wurtzite AlN (space group P63mc), Hf-S pair (Hf_Al–S_N), charge +1, spin 1/2, about Cs symmetry, nucleus: S with 3 Al at 2.21 Å and 1 Hf at 2.41 Å, part of the defect, 2.41 Å from the atom with the most spin by r²SCAN on HSE06 geometries -> CQ(³³S) 1.88 MHz, atomic spin population (Voronoi partitioning) 0.082 electrons